DFT results

Within Stillinger-Weber (force field), Cd$_2$Hg$_2$Te$_3$S [P1, #1] is found to have a polycrystalline shear modulus in the Voigt-Reuss-Hill approximation of 19.49 GPa, a modulus of elasticity (Hill average) of 51.36 GPa, a polycrystalline Poisson's ratio ν (Hill average) of 0.318, a longitudinal sound speed in the polycrystalline material of 3.255 km s⁻¹, a speed of sound (shear waves, polycrystal) of 1.683 km s⁻¹ and a Θ$_D$ (elastic) of 177.8 K.
Within optPBE-vdW, ZrRuFeGe [F$\bar{4}$3m, #216] is found to have a polycrystalline shear modulus in the Voigt-Reuss-Hill approximation of 84.00 GPa, a modulus of elasticity (Hill average) of 219.7 GPa, an elastic stiffness c11 of 316.8 GPa, an elastic stiffness c12 of 127.1 GPa, an elastic stiffness c44 of 77.45 GPa and a polycrystalline Poisson's ratio ν (Hill average) of 0.308.
Within r²SCAN, MgAlInHfO$_6$ [R3, #146] is found to have a polycrystalline shear modulus in the Voigt-Reuss-Hill approximation of 88.93 GPa, a modulus of elasticity (Hill average) of 230.8 GPa, an elastic stiffness c11 of 347.4 GPa, an elastic stiffness c12 of 154.1 GPa and an elastic stiffness c13 of 111.8 GPa.
Within MACE-MPA-0 (machine-learned potential), Cu4Al3Sn3 [P3m1] is found to have a polycrystalline shear modulus in the Voigt-Reuss-Hill approximation of 26.57 GPa, a modulus of elasticity (Hill average) of 71.22 GPa, an elastic stiffness c11 of 103.3 GPa, an elastic stiffness c12 of 63.29 GPa, an elastic stiffness c13 of 53.99 GPa and an elastic stiffness c33 of 119.3 GPa.
Within PET-OMAD-S (machine-learned potential), MgCd5S3Te3 [P3m1] is found to have a polycrystalline shear modulus in the Voigt-Reuss-Hill approximation of 11.20 GPa, a modulus of elasticity (Hill average) of 31.11 GPa, an elastic stiffness c11 of 65.24 GPa, an elastic stiffness c12 of 39.46 GPa, an elastic stiffness c13 of 32.37 GPa and an elastic stiffness c33 of 80.59 GPa.
HgF$_2$ (mercury(II) fluoride) [Pnma, #62] was studied in PET-MAD-S 1.6+D3(BJ) (machine-learned potential), where its polycrystalline shear modulus in the Voigt-Reuss-Hill approximation equals 19.74 GPa, its modulus of elasticity (Hill average) equals 54.75 GPa, its polycrystalline Poisson's ratio ν (Hill average) equals 0.387, its longitudinal sound speed in the polycrystalline material equals 3.220 km s⁻¹, its speed of sound (shear waves, polycrystal) equals 1.385 km s⁻¹ and its Θ$_D$ (elastic) equals 199.0 K.
Within SevenNet-0+D3(BJ) (machine-learned potential), MgHg4S5 [P3m1] (P3m1 order with 20% unlike pairs) is found to have a polycrystalline shear modulus in the Voigt-Reuss-Hill approximation of 10.93 GPa, a modulus of elasticity (Hill average) of 30.70 GPa, an elastic stiffness c11 of 68.43 GPa, an elastic stiffness c12 of 49.60 GPa, an elastic stiffness c13 of 41.14 GPa and an elastic stiffness c33 of 81.53 GPa.
KRb2Ag3BiSb [R3m] was studied in PET-OMat-S (machine-learned potential), where its polycrystalline shear modulus in the Voigt-Reuss-Hill approximation equals 4.83 GPa, its modulus of elasticity (Hill average) equals 13.12 GPa, its elastic stiffness c11 equals 24.64 GPa, its elastic stiffness c12 equals 7.74 GPa, its elastic stiffness c13 equals 10.78 GPa and its elastic stiffness c33 equals 31.11 GPa.